Calculated properties

At the r2SCAN+rVV10 level, a Sn atom (bonded to 4 N, and to Ni of the surface) of intact adsorbed Sn(NMe2)4 on bare NiAl(110) (coverage 1.08 per nm²) (remark: partly dissociated, with a bond stretched by over 18%) shows a length of the shortest tin–nitrogen bond of 2.06 Å, a longest Sn-N bond distance of 2.45 Å, a Sn–Ni bond length to the surface of 2.48 Å and a vertical offset Δz from the highest non-H atom of the pre-adsorption surface of 2.3 Å.
According to r2SCAN+rVV10, a Sn atom (bonded to 4 N, and to 2 Rh of the surface) of intact adsorbed Sn(NMe2)4 on bare Rh(111) surface (surface coverage 1.01 nm⁻²) (remark: partly dissociated, with a bond stretched by over 18%; at best metastable, as a reacted form is lower) has a length of the shortest tin–nitrogen bond of 2.07 Å, a longest Sn-N bond distance of 2.44 Å, a Sn–Rh bond length to the surface of 2.71 Å and a vertical offset Δz from the highest non-H atom of the pre-adsorption surface of 2.4 Å.